DFT results

[r2SCANh] Ca8BiIn15O32 (R-3m): net magnetic moment μ = 0.00 μB per atom
[r²SCAN] tetragonal BaPbP (P4/nmm): net magnetic moment μ = 0.00 μB per atom
[r²SCAN] rhombohedral TlNi3S3 (R-3): net magnetic moment μ = 0.00 μB per atom
[r²SCAN] monoclinic Zr4C2O (C2/m): net magnetic moment μ = 0.00 μB per atom
[r2SCAN+U] Sr8Y3Cu8CrNb4O32 (Cm) (remark: the magnetic order is undecided): net magnetic moment μ = 0.05 μB per atom
[r2SCAN+rVV10] orthorhombic NpTe3 (Cmcm): net magnetic moment μ = 0.00 μB per atom
[r2SCAN+rVV10] orthorhombic Ba2Ca3Mg2 (Cmmm) (remark: the magnetic order is undecided): net magnetic moment μ = 0.04 μB per atom
[r2SCAN+rVV10] orthorhombic Y3HgTe2 (Immm): net magnetic moment μ = 0.00 μB per atom
[r²SCAN] triclinic Ca12PbTi11(BO3)24 (P-1): net magnetic moment μ = 0.00 μB per atom
[rev-vdW-DF2] rhombohedral BiInSe3 (R3m): net magnetic moment μ = 0.00 μB per atom
[r2SCAN+rVV10] triclinic NbCd7Sn8Sb8As8 (P1): net magnetic moment μ = 0.00 μB per atom
[r²SCAN] hexagonal Lu2In (P6_3/mmc) (remark: the magnetic order is undecided): net magnetic moment μ = 0.13 μB per atom
[r²SCAN] Nd5Bi3 (P63/mcm) (remark: 4f moments left out): net magnetic moment μ = 0.00 μB per atom
[r2SCAN+rVV10] monoclinic lanthanum metaborate (LaB3O6) (C2/c): net magnetic moment μ = 0.00 μB per atom
[r2SCAN+rVV10] orthorhombic CaCdSiSe4 (Ama2): net magnetic moment μ = 0.00 μB per atom
[r²SCAN] Na2VO3 (C2/m) (remark: the magnetic order is undecided): net magnetic moment μ = 0.17 μB per atom
[r²SCAN] orthorhombic potassium barium phosphate (KBaPO4) (Pnma): net magnetic moment μ = 0.00 μB per atom
[r²SCAN] monoclinic Cu10Hg3Cd2Sn5S20 (C2): net magnetic moment μ = 0.00 μB per atom
[r²SCAN] rhombohedral Zr30GaSn18Si5 (R-3m): net magnetic moment μ = 0.00 μB per atom
[r2SCAN+rVV10] La4SbTe3 (I4/mmm): net magnetic moment μ = 0.00 μB per atom
[r²SCAN] tetragonal TbFe4Al8 (I4/mmm) (remark: 4f moments left out): net magnetic moment μ = 0.54 μB per atom
[HSE06] LaZn2PN4 (P3121): net magnetic moment μ = 0.00 μB per atom
[HSE06] tetragonal ZrOS (P4/nmm): net magnetic moment μ = 0.00 μB per atom
[r²SCAN] MgZrBi (P4/nmm): net magnetic moment μ = 0.00 μB per atom
[HSE06] Cu2MgSiTeSe3 (Pmn21): net magnetic moment μ = 0.00 μB per atom
[r2SCAN+rVV10] tetragonal Ag2BiSbSe4 (I-4m2): net magnetic moment μ = 0.00 μB per atom
[HSE06] orthorhombic Cu8GeSe6 (Pmn2_1): net magnetic moment μ = 0.00 μB per atom
[r²SCAN] triclinic Li5Cu2Ni3O10 (P-1): net magnetic moment μ = 0.00 μB per atom
[r2SCAN+rVV10] trigonal Sc3SbSe2 (P-3m1): net magnetic moment μ = 0.00 μB per atom
[HSEsol] triclinic Mg7Cd8BeTe8Se8 (P1): net magnetic moment μ = 0.00 μB per atom
[r2SCAN+rVV10] tetragonal PbGeO4 (I4_1/a): net magnetic moment μ = 0.00 μB per atom
[r²SCAN] stannite Ag2CdSnS4: net magnetic moment μ = 0.00 μB per atom